First-principles data

PBEsol on r2SCAN+rVV10 geometries predicts that a Pbcn TiO₂ (100) slab model (α-PbO₂ prototype, 6 cation layers, no substrate) (indexed with a = 4.5 Å, b = 5.5 Å, c = 4.9 Å, no adsorbates) (remark: not checked against measurements) has a surface energy (mean of both faces) of 1.3 J/m² and a magnitude of the difference between its faces' vacuum levels of 0.00 eV.